We ran r2SCAN meta-GGA on BiAgLi2Br6 (space group R3, No. 146) and found that its lattice constant a is 7.035 Å, its length of lattice vector c is 19.30 Å, its density is 4.880 g/cc, its average distance from each atom to its closest neighbor is 2.733 Å, its shortest center-to-vertex distance in the Li coordination polyhedron is 2.669 Å and its distance from lithium to the furthest atom in its first coordination sphere is 2.931 Å. When ZnCu2GeTe4 (space group I-42m, No. 121) (-3% [110] uniaxial strain) is calculated with r2SCAN meta-GGA, the energy difference ΔE with respect to the unstrained lattice is 5.526 meV/atom and the uniaxial normal stress (compression negative) is -2.187 GPa. When Cr3V2 (space group I4/mmm, No. 139) (-0.5% equibiaxial strain in (110)) is calculated with MACE-MPA-0 (machine-learned potential), the energy difference ΔE with respect to the unstrained lattice is 0.701 meV/atom and the mean in-plane normal stress in the tension-positive convention is -1.829 GPa. We ran optB88-vdW on RuPdAs (space group F-43m) and found that its formation energy per atom is -0.05 eV/atom. We ran DFT (PBEsol) on AlKCs2Cl6 (space group Fm-3m, No. 225) and found that its ε(0) is 8.5. When Al7ZnBa2 (space group P-4m2, No. 115) is calculated with HSE03 (remark: doubtful), the density of states within about 0.2 eV of the Fermi energy is 0.262 states/eV per atom. When AgPd2Mg (space group P4/mmm, No. 123) (at the lattice parameters of MgPd2Zn) is calculated with HSE12s, the density of states within about 0.2 eV of the Fermi energy is 0.197 states/eV per atom and the mean magnitude of the group velocity on the Fermi surface is 11.08 10⁵ m/s. When Zr3GeO8 (space group P-43m, No. 215) is calculated with r2SCAN meta-GGA (remark: without LO-TO splitting), the highest Γ-point phonon frequency is 755 cm^-1. We ran revTPSS on CuRuZrSc (space group F-43m, No. 216) (at the lattice parameters of ScZrRuIr) (remark: doubtful) and found that its mean magnitude of the group velocity on the Fermi surface is 4.118 10⁵ m/s. When RuGe2 (space group C2/m, No. 12) is calculated with r2SCAN+rVV10, the density of states within about 0.2 eV of the Fermi energy is 0.176 states/eV per atom. When ordered Mg0.5Hg0.5S (space group R-3m, No. 166) is calculated with WC, the lowest zone-center optical phonon frequency (negative if imaginary) is 82.05 cm^-1. When SrLaPd6Au4 (space group Immm) is calculated with AM05 (remark: doubtful: the average over energy may be far from the value at the Fermi level itself, and can even change the other way), the density of states within about 0.4 eV of the Fermi energy is 0.458 states/eV per atom. When MgZnY4Sc2N2 (space group I4/mmm) is calculated with SevenNet-l3i5 (machine-learned potential), the formation energy per atom is -0.87 eV/atom. We ran DFT (PBEsol) on MgGa2Se2Te2 (space group C2) (+2% biaxial strain in the (100) plane) and found that its lowest zone-center optical phonon frequency (negative if imaginary) is 58.51 cm^-1, its average ε_∞ is 8.057 and its polarization-averaged long-wavelength refractive index is 2.838. When GaRhIrSc (space group I-4m2, No. 119) is calculated with PBEsol+DMFT, the long-time d-shell moment in the paramagnet (maximum over sites) is 0.030 μB, the largest instantaneous d-electron local moment is 1.186 μB and the quasiparticle mass renormalisation is 1.044. When Ge5C (space group P-6m2, No. 187) (at the lattice parameters of Si5C) is calculated with r2SCAN+SOC, the density of states within about 0.4 eV of the Fermi energy is 0.134 states/eV per atom. We ran r2SCAN+D3(BJ)-ATM on SnZn2O4 (space group I-42m, No. 121) and found that its theoretical E_g (direct) is 1.556 eV. We ran rev-vdW-DF2 on ZnTl2SiP4 (space group I-42m) and found that its formation energy per atom is 0.01 eV/atom. When Al5As3Sb2 (space group R3m) is calculated with DFT (PBEsol) (remark: doubtful), the average ε_∞ is 10.74, the Tr(κ_L)/3 at 300 K is 29.03 W/m·K, the 300 K lattice thermal conductivity (LTC) transverse to the c axis is 33.21 W/m·K, the lattice thermal conductivity parallel to c (300 K) is 20.69 W/m·K, the isotopically pure lattice thermal conductivity κ_pure at 300 K, averaged over x, y and z is 29.39 W/m·K and the polarization-averaged long-wavelength refractive index is 3.278. When NaH3N3C3O3Cl (space group R3m, No. 160) ((0001)-plane biaxial strain: -2.25%, cell clamped out of plane) is calculated with PET-OMat-S (machine-learned potential), the energy difference ΔE with respect to the unstrained lattice is 3.148 meV/atom and the mean in-plane normal stress in the tension-positive convention is -1.593 GPa. We ran HSE06 hybrid DFT on ordered In0.25Ga0.75P0.75Sb0.25 (space group Pm, No. 6) and found that its lowest zone-center optical phonon frequency (negative if imaginary) is 50.62 cm^-1. We ran DFT (PBEsol) on LiNa3Cs2F6 (space group C2, No. 5) and found that its volume is 16.3 Å^3/atom. We ran HSE06 hybrid DFT on RuLaSr (space group Cmcm, No. 63) and found that its formation energy per atom is -0.03 eV/atom. We ran DFT (PBEsol) on Ca3MgPBiI2 (space group Pm) (remark: without LO-TO splitting) and found that its highest Γ-point phonon frequency is 278 cm^-1.